First-principles data

In the lab, CdTe (F-43m) shows a work function of 5.5 eV (approximate, p-type).
Task: estimate the r2SCAN+rVV10 result for the (331) face of B1 CdTe.
Answer: work function 5.14 eV